Simulation summary

crystal; case; method; remark; result
TS for inward diffusion of H at Rh(111); the most weakly bound atom of an adsorbed layer of 10.6 H atoms/nm² (6 per cell), with the others left on the surface, between its most stable site up to 2.15 Å deep and that 2.15 to 4.3 Å deep; rev-vdW-DF2; -; "lower transverse-mode frequency of hydrogen in the rigid-lattice approximation 1606 cm⁻¹; frequency ν of the stiffer of the two H vibrations perpendicular to the diffusion path, host held fixed 1622 cm⁻¹"
added hydrogen atom in amorphous Cu50Zr50; in one simulation cell, at the energetically most favorable site, 2.03, 2.06, 2.08 and 2.09 Å from neighboring Zr atoms; r²SCAN; a learned potential made the glass; "lowest of the three H vibrational frequencies with host atoms fixed 1062 cm⁻¹; median of the three hydrogen vibration frequencies in the frozen-host approximation 1108 cm⁻¹; hydrogen vibrational wavenumber in the fixed host (highest of three modes) 1261 cm⁻¹"
H_ad on the (110) face of Mo; hydrogen in the energetically favored site, area density 1.8 nm⁻²; rev-vdW-DF2; -; "lowest of the three vibrational frequencies of H (host atoms fixed) 813 cm⁻¹; frequency ν of the second stiffest of the three localized H modes with the host held fixed 816 cm⁻¹; ν_max(H) (highest of 3 modes, fixed host) 1115 cm⁻¹"
interstitial hydrogen just below the aluminum-terminated (110) surface of Al3Ta; least strongly bound atom of the H adlayer (10.0 nm⁻², 7 per cell), lowest-energy site at a depth of 2.15 to 5 Å, other adatoms remaining on the surface; rev-vdW-DF2; -; "lowest of the three vibrational frequencies of H (host atoms fixed) 500 cm⁻¹; frequency ν of the second stiffest of the three localized H modes with the host held fixed 577 cm⁻¹; ν_max(H) (highest of 3 modes, fixed host) 1644 cm⁻¹"
an extra H atom in amorphous Ti42Si8N50; in one cell, at the most stable site, with nearby atoms Ti 2.06, Ti 2.08, Ti 2.16, Ti 2.27 Å away; r²SCAN; a learned potential made the glass; "lowest of the three H vibrational frequencies with host atoms fixed 764 cm⁻¹; median of the three hydrogen vibration frequencies in the frozen-host approximation 814 cm⁻¹; hydrogen vibrational wavenumber in the fixed host (highest of three modes) 1101 cm⁻¹"
TS for inward diffusion of H at Ru(0001); 1.7 H atoms per nm², between the lowest-energy site up to 2.15 Å below the surface and the lowest-energy site 2.15–4.3 Å below it; rev-vdW-DF2; -; "lower transverse-mode frequency of hydrogen in the rigid-lattice approximation 1784 cm⁻¹; frequency ν of the stiffer of the two H vibrations perpendicular to the diffusion path, host held fixed 1789 cm⁻¹"
atomic H on the Al/Ni-terminated NiAl(110) surface; 1.4 H atoms/nm², most stable site; rev-vdW-DF2; -; "lowest of the three vibrational frequencies of H (host atoms fixed) 430 cm⁻¹; frequency ν of the second stiffest of the three localized H modes with the host held fixed 1018 cm⁻¹; ν_max(H) (highest of 3 modes, fixed host) 1078 cm⁻¹"